Computed values

compound	space group	system	method	remark	result
zinc-blende gallium monoarsenide	F4̄3m, #216	arsenic on the gallium site, charge +1, spin 1/2, about Td symmetry, nucleus: Ga with 4 As at 2.45 to 2.46 Å, 4.63 Å from the atom with the most spin, mean of 12 alike	DFT-HSE06	the isotropic part lacks core polarization	isotropic hyperfine parameter a(⁶⁹Ga) -1.53 MHz; b(⁶⁹Ga) (axial hf term, A∥ = a + 2b) -0.10 MHz
adlayer of vtms on Al-terminated θ-CuAl2(001)	-	1.83 nm² cell, vtms: vinyltrimethylsilane, SiC5H12	r²SCAN+rVV10//rev-vdW-DF2	not checked against measurements; the surface itself rearranges; a forced packing, past saturation	average binding energy per adsorbate at 3.3 per nm², with negative meaning bound -1.35 eV; average binding energy per adsorbate at 3.8 per nm², with negative meaning bound -0.90 eV; average binding energy per adsorbate at 4.4 per nm², with negative meaning bound -0.26 eV
amorphous In-Ga-Zn oxide (In:Ga:Zn = 3:1:1)	-	O atom (bonded to 3 In and 1 Zn; 2.66 Å from the defect) at an O vacancy holding one H (charge -1; as H on metal; the missing O was bonded to 2 In and 2 Zn; nearest metals Ga at 1.6 Å, In at 1.6 Å, Zn at 2.1 Å, Ga at 3.2 Å and Zn at 3.4 Å)	LAK on r²SCAN geometries	such values missed their lab check; a learned potential made the glass; it may ionize in a larger cell; metals trap two of the electrons, and in HSE06 such forms are almost never as stable as charge +1	¹⁷O quadrupole coupling C_Q (eQV_zz/h) 2.99 MHz
bare, unpassivated (110) NiAl	-	O atom (bonded to O, and to Al and Ni of the surface; one of 2 alike) of intact adsorbed O3, coverage 1.08 × 10¹⁴ cm⁻²	PBEsol ΔSCF on r²SCAN+rVV10 geometries	its lab check passed, but had no case like this; at best metastable, as a reacted form is lower	O 1s core-level binding energy (CLBE, Fermi-level reference, aligned to one measured peak) 531.61 eV
one N atom filling a single Ti vacancy 5.1 Å beneath the Si/Ti-terminated (0001) facet of Ti₅Si₃	-	N shifts off the site during geometry optimization	BEEF-vdW on rescaled rev-vdW-DF2 geometries	the same calculation in rev-vdW-DF2 missed its lab check on pure metals	ΔE_sub (N from NH₃(g) − 3/2 H₂(g), Ti to Ti(s)) 1.10 eV
Ta(NtBu)(NEt2)3 adsorbed on fluorinated α-Al2O3(0001), with 15.3 bridging F per nm²	-	adsorbed as the whole molecule, 0.73 per square nanometre	HSE06-D3//r²SCAN+rVV10	not checked against measurements	Ead (negative values indicate attraction to the surface) -1.07 eV
otherwise Cl-terminated Si(001)-(2×1)	-	reaction SiH3Cl(g) → SiH3* + Cl* (dissociative adsorption) at the two atoms of one dimer (bare Si and bare Si), A_cell = 2.36 nm²	transition-state theory on HSE06-D3(BJ)//r²SCAN+rVV10 with a ωB97M-V cluster correction	r2SCAN+rVV10 missed its lab check on barriers	log_10 r for barrier crossing from the gas phase (r in s⁻¹ per unoccupied site, p = 1 Torr, T = 600 °C) 4.1; log_10 r for barrier crossing from the gas phase (r in s⁻¹ per unoccupied site, p = 1 Torr, T = 800 °C) 3.8; log_10 r for barrier crossing from the gas phase (r in s⁻¹ per unoccupied site, p = 1 Torr, T = 1000 °C) 3.6; decadic logarithm of the unimolecular rate constant (s⁻¹) for reaction of the adsorbed complex at 400 °C 9.8; decadic logarithm of the unimolecular rate constant (s⁻¹) for reaction of the adsorbed complex at 600 °C 10.3; decadic logarithm of the unimolecular rate constant (s⁻¹) for reaction of the adsorbed complex at 800 °C 10.7
clean (0001) facet of Ru	-	reaction Hf(NMe2)4 → C8H23HfN4* + H* (by C-H scission; Hf(NMe2)4 = tetrakis(dimethylamido)hafnium) at a full inhibitor layer of CF3COOH (bound by CF3COOH → C2O2F3* + ½ H2; 6.3 per nm²), cell footprint 1.57 nm², gas pressure set to 10 Pa	transition-state theory on optB88-vdW//r²SCAN+rVV10	not checked against measurements; a higher saddle may lie on the way; assumes that the H is carried off; other bonds change too; the adsorbed precursor is ionized, so this holds only at about one per cell; the inhibitors move aside, over an unknown barrier; with estimated vibrations	log₁₀ of the net reaction rate per surface site (s⁻¹) at 150 °C, side reactions ignored -33.2; log₁₀ of the net reaction rate per surface site (s⁻¹) at 250 °C, side reactions ignored -28.2; log₁₀ of the net reaction rate per surface site (s⁻¹) at 350 °C, side reactions ignored -24.7
ScF3(100) at its sixfold site	-	reaction Sc* + 3 F* + SiCl4(g) → Sc vacancy + ScF2Cl(g) + SiFCl3(g) at a top Sc atom (originally bonded to 6 F), 1.62 nm² cell	r²SCAN+rVV10	this method missed its lab check on which materials etch; includes a rearrangement of the surface; the vacancy's form may be peculiar to r2SCAN+rVV10	overall energy of reaction per atom etched 4.13 eV
am-InGaZnO₄	-	O atom (bonded to 1 In, 1 Ga and 2 Zn; 2.61 Å from the defect) at interstitial H (charge -1; as H on metal; nearest metals Ga at 1.6 Å, Zn at 1.8 Å, Zn at 2.9 Å, Ga at 3.1 Å and Zn at 3.5 Å)	LAK on r²SCAN geometries	such values missed their lab check; a learned potential made the glass; usually not the lowest form at this charge; includes a lasting rearrangement of the glass	¹⁷O quadrupole coupling C_Q (eQV_zz/h) -1.39 MHz
S substituting for Cu at the coincidence interface of Al-terminated θ-CuAl2(001) with O-terminated α-quartz SiO2(0001)	-	solute occupying an Cu site 1.6 Å from the interface plane, one per 1.08 nm², surface cells matched 3:5, rotated by 15°, SiO₂ strained 3.5% and -0.4%	DFT-r2SCAN	not checked against measurements; an idealized interface, with no sites tried inside the SiO2; the partner has distorted; the solute relaxes over 1 Å off that site	energy change on moving the solute from a substitutional site in bulk CuAl₂ to the segregation site -1.29 eV
a Si dangling bond (backed by two C and one N) near the interface of nitrided SiO2 on 4H-SiC(11-20)	-	0.6 Å into the 4H-SiC from interface 1, total charge 0, reaction: Si-H → bare Si + H on a nearby anion	RPBE	one path at one site in one model; the same calculation in HSE06 missed its lab check	Ea (forward) 2.65 eV
CHC(ads) → CH(ads) + C(ads) on Al-terminated Al₃Ti(110)	-	-	r²SCAN+rVV10//rev-vdW-DF2	the same calculation in rev-vdW-DF2 missed its lab check; the saddle has no imaginary mode on a rigid slab	transition-state energy relative to the adsorbed reactant 0.93 eV
near-surface outward diffusion of atomic H in the Si-terminated PtSi(011) slab	-	axes b < a < c, 1.3 H atoms/nm², from its most stable site 2.37 to 4.73 Å deep to that up to 2.37 Å deep, no tunneling	r²SCAN+rVV10 + harmonic transition-state theory on rescaled rev-vdW-DF2 geometries and vibrations	not checked against measurements; a lower route may have been missed	lg(k/s⁻¹) at 200 °C 9.4; lg(k/s⁻¹) at 300 °C 10.0; lg(k/s⁻¹) at 400 °C 10.4
surface reaction AlH₂Cl_ads → AlHCl_ads + H_ads on IrAl(110), Al/Ir termination	-	-	rev-vdW-DF2	-	Al-H bond length in the transition state (breaking bond) 2.73 Å; ν_imag of the transition state (magnitude, slab frozen) 409 cm-1; net QTAIM charge on the adsorbate in the transition state 0.92 e; ZPE difference between transition state and initial state -0.07 eV
NbOF₂⁺ → O⁺ + NbF₂ in the gas phase	-	-	ωB97M-V//ωB97X-D3(BJ)	not checked against measurements	reaction energy for dissociation at 0 K 12.08 eV
isolated neutral Pd–Pb atom pair	-	lowest-lying state found, measured from the free-atom dissociation limit	scalar-relativistic ωB97M-V	not checked against measurements	interaction energy at a separation of 0.4 Å 8363.2 eV; interaction energy at a separation of 0.45 Å 5844.6 eV; interaction energy at a separation of 0.5 Å 4219.6 eV; interaction energy at a separation of 0.6 Å 2359.4 eV; interaction energy at a separation of 0.7 Å 1366.7 eV; interaction energy at a separation of 0.8 Å 810.8 eV
gas-phase dissociative ionization e⁻ + InCl2(OPh) → InCl(OPh)⁺ (rearranged) + Cl + 2 e⁻	-	-	PBE0-D3(BJ)//ωB97X-D3(BJ)	not checked against measurements	thermodynamic threshold energy at 0 K 11.03 eV
gaseous GaH⁻	-	doublet, anion of: gallium monohydride	ωB97X-D3(BJ)	more diffuse functions might bind the anion more	Ga–H separation 1.710 Å
Si3Ge (P-4m2) with Al on 0.694% of the Si sites (2.5×10²⁰ cm⁻³)	-	ordered alloy, periodic array of neutral dopants, site beside 2 Si and 2 Ge, at the undoped r2SCAN lattice, site symmetry mm2, no spin-orbit coupling	DFT-r2SCAN	the same calculation in HSE06 missed its lab check; another form is close in energy, and other methods may prefer it	optical mass m_opt of the pristine host in the rigid-band approximation (RBA) at equivalent hole doping 0.317 m_e; unscreened plasma frequency ħω_p (rigid-band model of the undoped host, same hole density) 1.05 eV
wurtzite gallium mononitride	P6₃mc, #186	nitrogen–aluminum complex (Nᵢ–Al_Ga), charge +2, spin 1/2, about C1 symmetry, nucleus: Al with 4 N at 1.84 to 1.91 Å, part of the defect, 1.91 Å from the atom with the most spin	PBEsol on HSE06 geometries	the isotropic part lacks core polarization	²⁷Al Fermi contact coupling A_iso 10.5 MHz; b(²⁷Al) = (A∥ − A_iso)/2 3.16 MHz
gas-phase dissociative ionization e⁻ + TaCl2(OEt) → TaCl2 + OEt⁺ (rearranged) + 2 e⁻	-	-	r²SCAN-D4//ωB97X-D3(BJ)	not checked against measurements; a ground state's spin is unsure	thermodynamic threshold energy at 0 K 11.37 eV
5-atom Ni nucleus on a Cu(100) substrate	-	lowest-energy geometry found, no chemical reaction with the support	RPBE	the same calculation in r2SCAN+rVV10 missed its lab check; a larger cell may hold a lower, longer shape	binding energy of one atom to the rest of the adsorbed cluster, relative to an isolated adatom (positive if bound) 0.46 eV
(2×1) phase of H-capped Si(001)	-	neutral Bi atom on Si's site, A_cell = 2.36 nm²	RPBE//r²SCAN+rVV10	r2SCAN+rVV10 missed its lab check; the dopant has lost some of that site's bonds	segregation energy from the ninth atomic layer to the top atomic layer (negative if favourable) -0.27 eV
bond-switch-generated a-SiO₂ of normal density	-	one triplet O2 molecule, energetically preferred site in one glass model, centered 3.07 Å from the nearest atom of the unperturbed network, closest approach O–O at 2.97 Å	r²SCAN+rVV10	not checked against measurements; the glass is a bond-switching model; the search can miss sites where the gas takes an electron or reacts	dissolution energy (referenced to the free gas, negative if favorable) -0.32 eV; zero-point energy (ZPE) contribution to the energy of solution 0.02 eV
F-doped amorphous In-Ga-O (one F_O, In:Ga = 1:1)	-	at an O site with original bond lengths of 1.90 and 1.92 Å (Ga–O) and 2.24 Å (In–O), EF at the CBM, relative to ½F₂ and ½O₂	DFT-HSE06	a learned potential made the glass; not checked against measurements; one site in one model; may include the glass's own relaxation	ΔEf (charge +1) -0.82 eV; ΔEf (charge -1) 0.56 eV
Mg+Zr co-substituted GaN in the zinc blende structure (cation site fractions: Mg 12.5%, Zr 12.5%)	-	zero pressure, one Ga₃₆Mg₆Zr₆N₄₈ SQS	r²SCAN+rVV10	not checked against measurements	energy relative to the wurtzite phase 19.6 meV per formula unit
Ca-Hf co-doped wurtzite Al₀.₆₇Sc₀.₃₃N with 8.33% Ca and 8.33% Hf on the cation sites	-	zero pressure, one Al₂₄Sc₁₆Hf₄Ca₄N₄₈ SQS	DFT-r2SCAN	-	stiffened longitudinal acoustic velocity along c 7.38 km/s
the reaction BOC(CH3)(CHC(CH3)(O))* → acac* + B* on Ir(211)	-	acac: acetylacetonate	rev-vdW-DF2	not checked against measurements	reaction energy for separately adsorbed reactants and products 0.17 eV
Cl⁻ + OsO₂⁺ ion-pair channel of gas-phase OsO₂Cl under electron impact	-	-	CCSD(T)//ωB97X-D3(BJ)	not checked against measurements; some of this molecule's thresholds have a large triples correction	thermodynamic threshold energy at 0 K 10.38 eV
uncovered (110) face of molybdenum	-	Cl atom (in Cl3Ta; bonded to Ta, and to Mo of the surface) of reacted TaCl5 (split into Cl3Ta (on Mo) and 2 × Cl (on Mo)), coverage 0.89 × 10¹⁴ cm⁻²	RPBE ΔSCF on r²SCAN+rVV10 geometries	not checked against measurements; other products may be lower	ΔEB(Cl 2p3/2) vs. the mean for inequivalent Ta-bound Cl in TaCl₅(g) after adding the work function Φ of the adsorbate-free surface -2.05 eV
β-trisilicon tetranitride	P6₃/m, #176	nitrogen on the silicon site, charge +2, spin 1/2, about Cs symmetry, nucleus: Si with 4 N at 1.72 to 1.73 Å, 1.72 Å from the atom with the most spin, the lower in isotropic coupling's size of 2 such	DFT-HSE06	the isotropic part lacks core polarization	isotropic hyperfine interaction with the ²⁹Si nucleus 30.5 MHz; anisotropic part b of the silicon-29 hyperfine interaction (where A∥ = a + 2b) 0.70 MHz